{"formula": "Ba3MnSn2O9", "sg": "P-3m1", "case": "Bi substituting for Sn, 1 in 4", "xc": "WC", "remark": "doubtful: it includes the strain energy of another functional's geometry", "energy of substitution [eV]": 2.47}
{"formula": "SnTi3O8", "sg": "P2", "case": "As replacing O (site 2 of 4), 1 of 16 replaced", "xc": "PBEsol", "energy of substitution [eV]": 7.19}
{"formula": "Zn5HgSe3Te3", "sg": "P3m1", "case": "P replacing Se (site 2 of 3), 1 of 12 replaced", "xc": "PBEsol", "energy of substitution [eV]": 1.63}
{"formula": "Cu3BaS3", "sg": "R-3", "case": "I replacing S, 1 of 12 replaced", "xc": "PET-OMAD-S (machine-learned potential)", "energy of substitution [eV]": 0.10}
{"formula": "InScN2", "sg": "P1", "case": "Ti replacing Sc (site 3 of 3), 1 of 6 replaced", "xc": "HSE06", "remark": "doubtful: it includes the strain energy of another functional's geometry", "energy of substitution [eV]": 1.18}
{"formula": "CaGeTe2", "sg": "R-3m", "case": "As substituting for Te, 1 in 14", "xc": "r2SCAN+rVV10+SOC", "energy of substitution [eV]": 1.21}
{"formula": "Sc3S4", "sg": "P-1", "case": "P replacing S (4-fold site), 1 of 16 replaced", "xc": "rVV10", "remark": "doubtful: it includes the strain energy of another functional's geometry", "energy of substitution [eV]": 1.79}
{"formula": "ZrY2CaP4", "sg": "P2/m", "case": "Nb replacing Zr, 1 of 4 replaced", "xc": "MS-B86bl", "remark": "doubtful: it includes the strain energy of another functional's geometry", "energy of substitution [eV]": 1.91}